DFT results

SnPt3SeS7 (Cm, no. 8), neutral F interstitial defect, supercell size: 24 atoms, reference: pure elements; r2SCAN+rVV10; formation energy E_f: -0.67 eV
Cu3Ti (P6_3/mmc, no. 194), Mn incorporated on the Cu sublattice, 1 out of 18; r2SCAN; substitution energy: 0.08 eV
Fe3C (P6_322, no. 182), neutral C self-interstitial, 24 atoms/cell; HSE06; D(E) averaged from about 0.4 eV below to about 0.4 eV above E_F: 0.312 states/eV per atom; spin polarization near the Fermi level: -58.20 %; M_tot per cell: 43.83 μB; maximum atom-resolved spin moment: 2.712 μB
AuSnSb (P213), (001) surface, 10.0 Å film; HSE06; E_vac − E_F: 4.43 eV
RuCa4O6 (R-3c, no. 167); r2SCAN; maximum atom-resolved spin moment: 1.487 μB
Ga6Te4SeS (Cm, no. 8), 2D slab, number of layers: 2; HSE12 (remark: doubtful); ionization energy: 5.85 eV
Ir3MoZr4 (I4/mmm, no. 139), neutral Ir antisite on the Zr site, supercell size: 32 atoms, reference: pure elements; PBEsol; formation energy E_f: 2.31 eV
ScGe (I4_1/amd, no. 141), (101) surface, slab thickness = 7.6 Å; HSE06; calculated energy band gap: 0.00 eV